Simulation summary

1. RbCaBrCl$_{2}$ in P4mm: r²SCAN+rVV10 net magnetic moment 0.00 μB per atom
2. Sc$_{5}$Se$_{7}$ in C2/m: r²SCAN net magnetic moment 0.00 μB per atom
3. ordered Mg$_{0.4}$Zn$_{0.6}$Se$_{0.2}$S$_{0.8}$ in Cm: r²SCAN net magnetic moment 0.00 μB per atom
4. Li$_{4}$Ni$_{3}$Ti$_{3}$Sb$_{2}$O$_{16}$ in Cm: r²SCAN+U net magnetic moment 0.00 μB per atom
5. LiThHg2 in Fm-3m: r²SCAN net magnetic moment 0.00 μB per atom
6. Sr$_{3}$Ga$_{4}$O$_{9}$ in P$\bar{1}$: r²SCAN net magnetic moment 0.00 μB per atom
7. Li3AgGe in R3m: r²SCAN+rVV10 net magnetic moment 0.00 μB per atom
8. Nb12O29 in C2/m: r²SCANh (remark: the magnetic order is undecided) net magnetic moment 0.04 μB per atom
9. MgPt$_{7}$Ge$_{2}$ in I4/mmm: r²SCAN net magnetic moment 0.00 μB per atom
10. pyrochlore lanthanum hafnium oxide: r²SCAN+rVV10 net magnetic moment 0.00 μB per atom
11. ZrPd$_{7}$ in P4/mmm: r²SCAN net magnetic moment 0.00 μB per atom
12. DySnSbO$_{6}$ in P312: HSE06 (remark: 4f moments left out) net magnetic moment 0.00 μB per atom
13. TaRh6In5 in P-3m1: r²SCAN (remark: the magnetic order is undecided) net magnetic moment 0.10 μB per atom
14. Ag$_{2}$CdSiSeS$_{3}$ in Pmn2$_{1}$: r²SCAN+rVV10 net magnetic moment 0.00 μB per atom
15. zircon-type LuVO4 in I41/amd: r²SCANh net magnetic moment 0.00 μB per atom
16. Th2Ge3Sb in Cmmm: r²SCAN net magnetic moment 0.00 μB per atom
17. BaAgGa in P2$_{1}$3: r²SCAN net magnetic moment 0.00 μB per atom
18. Cd2Zn2Te3Se in C2: r²SCAN+rVV10 net magnetic moment 0.00 μB per atom
19. LiPrTe in P4/nmm: r²SCAN (remark: 4f moments left out) net magnetic moment 0.00 μB per atom
20. LaIrCu in Imma: r²SCAN net magnetic moment 0.00 μB per atom
21. monazite-type calcium sulphate in P2$_{1}$/c: r²SCAN net magnetic moment 0.00 μB per atom
22. Ti$_{2}$Ni in Fd$\bar{3}$m: r²SCAN (remark: the magnetic order is undecided) net magnetic moment 0.09 μB per atom
23. orthorhombic barium plutonate: r²SCAN (remark: the magnetic order is undecided) net magnetic moment 0.80 μB per atom
24. Zr$_{3}$Rh$_{5}$ in Cmcm: r²SCAN net magnetic moment 0.00 μB per atom